Simulation summary

compound, space group, theory, remark, result, experiment
tin niobium fluoride SnNbF6, C2/m, r2SCAN, -, mass per unit volume 3.62 g/cm^3, -
indium plutonium vanadium chloride InPuVCl6, P-31c, r2SCAN+U, -, n(V 3d) per atom summed over filled states 3.6; band center ε_3d − E_VBM of occupied V states -0.84 eV; n(Cl 3p) per atom summed over filled states 5.4; band center ε_3p − E_VBM of occupied Cl states -3.47 eV, -
FePO4, P6_422, r2SCAN+U, -, formation energy per atom -2.16 eV atom⁻¹, "FePO4 (phase not stated): formation enthalpy = -299.6 kcal/mol, or -2.165 eV/atom (298 K)"
TiAl intermetallic, Pnma, r2SCAN, "metallic, and in good metals electrons carry most of the heat", B/G ratio 1.57; v_l 7.44 km s⁻¹; v_t 4.37 km s⁻¹; average elastic wave velocity v_m 4.84 km s⁻¹; Debye temperature (Θ_D) 571 K; glass limit of κ_lat 1.4 W m⁻¹ K⁻¹, -
DyMnSi, Pnma, r2SCAN, -, ρλ product along the least favorable axis 35.8 ×10⁻¹⁶ Ω m², -
Sr2PtSn6 intermetallic, P-3m1, r2SCAN, -, hyperbolic window width 0.00 eV; average interband dielectric loss factor ε″ over the 800–2500 nm band 40, -
BaRh6Ge3Si, P-6m2, r2SCAN, -, elastic stiffness constant C11 271 GPa; elastic stiffness constant C12 109 GPa; elastic stiffness constant C13 139 GPa; elastic stiffness constant C33 255 GPa; elastic stiffness constant C44 94.3 GPa, -
CsUS3, P63/mmc, r2SCAN+rVV10, -, energy above the hull (EAH) 23 meV/atom; atomisation energy per atom 4.81 eV atom⁻¹; mass per unit volume 4.87 g/cm^3; DFT+SOC formation energy -1.630 eV atom⁻¹, -
lanthanum silver oxide La4AgO7, C2/m, r2SCAN, -, elastic stiffness constant C44 34.1 GPa; elastic stiffness constant C55 51.5 GPa; elastic stiffness constant C66 82.5 GPa; elastic stiffness constant C15 -11.0 GPa; elastic stiffness constant C25 -12.8 GPa; elastic stiffness constant C35 21.1 GPa, -
scandium iron aluminum carbide Sc2FeAlC, P4/mmm, r2SCAN, -, compression modulus 113 GPa, -
LaYRh4Ge4, P4/mmm, r2SCAN, -, shear modulus 68.5 GPa; Young modulus 175 GPa; Poisson's ratio σ 0.28; mass per unit volume 8.56 g/cm^3; bulk modulus under hydrostatic loading 131 GPa; A^U 0.33, -
FrCoCl3, P63/mmc, r2SCAN+U+rVV10, -, paramagnetic Curie–Weiss temperature -33 K, -